BEEF-vdW gives Cd2LuYP2O2 (No. 10) an onset of strong absorption (10 per μm) of 2.611 eV, a reflectance at 589 nm of 31.43 %, a refractive index at 589 nm of 3.550, an extinction coefficient at 589 nm of 0.079, a refractive index at 193 nm of 1.297 and an extinction coefficient at 193 nm of 1.956.

PBEsol0 gives CuHg2AlTe4 (Pmn21) (-3% uniaxial strain along [100]) (remark: doubtful: the k-mesh, or the interpolation on it, may be too coarse) an onset of strong absorption (10 per μm) of 2.339 eV.

r²SCAN gives TiBeCdSe4 (No. 82) an onset of strong absorption (10 per μm) of 2.177 eV, a reflectance at 589 nm of 32.62 %, a refractive index at 589 nm of 3.639, an extinction coefficient at 589 nm of 0.283, a refractive index at 193 nm of 1.951 and an extinction coefficient at 193 nm of 0.986.

rev-vdW-DF2 predicts that CuF3 (No. 12) has an onset of strong absorption (10 per μm) of 1.638 eV, a reflectance at 589 nm of 23.71 %, a refractive index at 589 nm of 2.602, an extinction coefficient at 589 nm of 0.818, a refractive index at 193 nm of 1.045 and an extinction coefficient at 193 nm of 0.000.